DD-PBE0 on HSE06 geometries gives Ti_i in wurtzite GaN (P6_3mc) (charge +3, spin 1/2, about Cs symmetry, nucleus: Ga with 4 N at 1.94 to 2.00 Å, 3.64 Å from the atom with the most spin, mean of 2 alike) an e²qQ/h for ⁶⁹Ga of 14.8 MHz and a Voronoi spin population of the atom of 0.002 electrons.